DFT results

At the PBEsol on r2SCAN geometries level, the Mn_W defect in wolfram (W) (space group Pm-3n) (energetically preferred site among the inequivalent ones) shows a Mn magnetic moment of 0.34 μ_B.

According to LDA on rescaled PBEsol geometries, the solute Mn on the (111) surface of Rh (space group Fm-3m) (unreconstructed, with the B step (close-packed, with a triangular microfacet), on the vicinal (332) surface with terraces 12.3 Å wide, one Mn per 8.0 Å of step, with Mn in place of a top-layer Rh atom at the step's foot) has a Mn magnetic moment of 2.5 μ_B.

At the PBEsol on r2SCAN geometries level, the Mn_N defect in Ti2CN (space group I4_1/amd) (atomically ordered alloy) shows a Mn magnetic moment of 0 μ_B.

According to PBEsol on r2SCAN geometries, the Mn_V defect in vanadium aluminium carbide (V2AlC) (space group P6_3/mmc) has a Mn magnetic moment of 1.12 μ_B.

According to DFT (r2SCAN), the defect pair of manganese and off-center fluorine, each replacing one cobalt atom, in cobalt metal (Co) (space group Fm-3m) (cell with 108 lattice sites, actual separation 4.25 Å, nominal site separation 3.51 Å, no bridging host atom, F 4-fold coordinated to Co) has a Mn magnetic moment of 3.42 μ_B and a F magnetic moment of 0.09 μ_B.

According to PBEsol on r2SCAN geometries, manganese diffusion via vacancies in niobium subnitride (Nb2N) (space group P-31m) (Nb-site substitutional–vacancy pair, vacancy also on the Nb site) has a magnetic moment of Mn at the transition state of 1.02 μ_B.